## tetragonal HfNi$_4$Zn$_2$Ge (P4/mmm, No. 123)
r2SCAN results
bulk elastic modulus: 169 GPa

## Mn2NiSn3 (Cmmm)
PBEsol results
bulk elastic modulus: 116 GPa